Compound; Case; Method; Remark; Gain in potential energy (at 22.7 fs) [eV]; Gain in potential energy (at 27.3 fs) [eV]; Gain in potential energy (at 48.4 fs) [eV]; Gain in potential energy (at 137.6 fs) [eV]; Gain in potential energy (at 243 fs) [eV]; Gain in potential energy (at 303.9 fs) [eV]
bare Cu(111); one impact of a neutral 75 eV Ar atom, incident along the normal, aimed at a point 0.1 Å from the middle of the widest gap between the top atoms, on a line that passes 1.36 Å from Cu at the top and 1.47 Å from Cu at the top, slab at 0 K, depths below the host's highest atom, negative above it; r²SCAN molecular dynamics; one trajectory, not a mean; 22.56; 15.05; 36.24; 38.45; 23.24; 19.73